Computed values

Sr2PtGe3 (#69)
functional: DFT (r2SCAN)
colour CIELAB (L*): 70
colour CIELAB (a*): -4
colour CIELAB (b*): 0.00
colour CIELAB (C*): 4